First-principles data

Q: What does the RPA on the spins' coupling (on r2SCAN+U's orbitals) give for MnPrO4 (I41/amd)?
A: The lead of parallel spins by the RPA is -10 meV per magnetic atom.

Task: estimate the r2SCAN+rVV10 result for ordered CdTe0.2Se0.8(11-20) surface (P3m1).
Answer: surface energy 0.39 J/m2